{"formula": "In (101)/LaSF (001) junction", "xc": "r2SCAN+rVV10", "remark": "this method failed a lab check: work of separation", "work of separation [J/m2]": 0.554}
{"formula": "ZnCN₂ (110)/Si (100) junction, coincidence cell 2", "xc": "r2SCAN+rVV10", "work of separation [J/m2]": 1.16, "shortest nearest-neighbor distance across the interface [Å]": 1.85, "interface dipole [eV]": -0.453}
{"formula": "SnO₂ (110) covered by PtO₂ (100), coincidence cell 3", "xc": "r2SCAN+rVV10 with HSE06 band edges", "valence band offset (PtO₂ relative to SnO₂) [eV]": 0.968, "conduction band offset (PtO₂ relative to SnO₂) [eV]": 0.228}
{"formula": "NbAs (001)/TiS₃ (001) junction", "xc": "r2SCAN+rVV10", "shortest nearest-neighbor distance across the interface [Å]": 2.44, "interface dipole [eV]": -0.611}
{"formula": "ZrGeTe₄ (010) covered by SrO (100)", "xc": "r2SCAN+rVV10 with HSE06 band edges", "valence band offset (SrO relative to ZrGeTe₄) [eV]": -1.30, "conduction band offset (SrO relative to ZrGeTe₄) [eV]": 2.84}
{"formula": "BaSnO₃ (110) covered by Ba₃As₁₄ (010)", "xc": "r2SCAN+rVV10 with HSE06 band edges", "valence band offset (Ba₃As₁₄ relative to BaSnO₃) [eV]": 2.59, "conduction band offset (Ba₃As₁₄ relative to BaSnO₃) [eV]": 1.76}
{"formula": "cubic Li₄Hg₃Sb", "sg": "Im3̄m, no. 229", "xc": "r2SCAN+rVV10", "remark": "the crystal is unstable", "energy released on reaction with solid magnesium [eV per Mg atom]": 1.98}
{"formula": "Fm-3m TiN(100) on P3121 BaZnO2(01-12)", "xc": "r2SCAN+rVV10", "shortest nearest-neighbor distance across the interface [Å]": 1.82, "interface dipole [eV]": 0.322}
{"formula": "CuBC4N4", "sg": "P-43m", "xc": "DD-r2SCANH with spin-orbit coupling", "smallest vertical gap relative to the band gap Eg, both from DD-r2SCANH [eV]": 0.14}
{"formula": "LaRh (001)/Ba₂ZrO₄ (001) stack", "xc": "r2SCAN+rVV10 with HSE06 band edges", "remark": "this method failed a lab check: a barrier's change between two metals on one substrate", "electron injection barrier [eV]": 0.708, "hole injection barrier [eV]": 3.90}
{"formula": "trigonal AlSiP", "sg": "P3m1, no. 156", "xc": "evGW0 from r2SCAN", "lowest direct quasiparticle bandgap at the evGW₀ level [eV]": 2.94}
{"formula": "1L-Cu₂WS₄/1L-HfSSe", "xc": "r2SCAN+rVV10 with HSE06 band edges", "remark": "this method failed a lab check: barrier for holes", "valence band offset (HfSSe relative to Cu₂WS₄) [eV]": 0.154}